Simulation summary

1. amorphous In-Zn mixed oxide with a molar In-to-Zn ratio of 1:1, Zn atom (bonded to 4 O; 3.84 Å from the defect) at interstitial H (charge -1; as H on metal; nearest metals Zn at 1.7 Å, In at 1.8 Å, In at 3.1 Å, Zn at 3.1 Å and In at 3.3 Å): HSE06 on r2SCAN geometries (remark: such values missed their lab check; a learned potential made the glass; usually not the lowest form at this charge; includes a lasting rearrangement of the glass) ⁶⁷Zn quadrupole coupling constant (C_Q) 25.7 MHz